Computed values

Crystal; Space group; Functional; Magnetic moment [μB/atom]
trigonal Ni₇Pt₂; P-31m; LDA; 0.54